| Formula | Space group | Case | Functional | Remark | Energy of substitution [eV] |
|---|---|---|---|---|---|
| Pd3Sr2 | C2/c | Ca_Sr, 1 out of 12 | PBEsol | - | -0.1 |
| ZnCuY2As2O2 | P-4m2 | Ga_Zn, 1 out of 4 | r2SCAN | - | -0.1 |
| In2PAs | P3m1 | Te_P (site 3 of 4), 1 out of 12 | PBEsol | doubtful | 0.5 |
| Y4As3Te | P63/mmc | Cl_Te, 1 out of 6 | r2SCAN | - | 0.2 |
| MoP2 | Cmc21 | Sb substituting for P (4-fold site), 1 in 24 | r2SCAN | - | 1.6 |
| Hf3Ge2 | P4/mbm | Sn_Hf (4-fold site), 1 out of 18 | r2SCAN+SOC | doubtful: it includes the strain energy of another functional's geometry | 2.0 |
| SnHfSrRaO6 | F-43m | K_Ra, 1 out of 4 | PBEsol | - | 4.0 |
| Al3CuAg2W2 | P4mm | Ti_W (next to 4 Ag, 4 Al and 4 Cu), 1 out of 8 | PBEsol | - | -1.5 |
| tetragonal silver indium sulfide | - | Ge_In, 1 out of 8 | r2SCAN | - | 1.9 |
| Sb4Te3 | R-3m | Be_Sb (6-fold site), 1 out of 16 | PBEsol | - | 0.4 |
| B2 TiCo | Pm-3m | Pb substituting for Co, 1 in 16 | r2SCAN+rVV10 | doubtful: it includes the strain energy of another functional's geometry | 2.2 |
| Mn4VHf | F-43m | Ta_Hf, 1 out of 4 | LDA | doubtful: it includes the strain energy of another functional's geometry | -0.1 |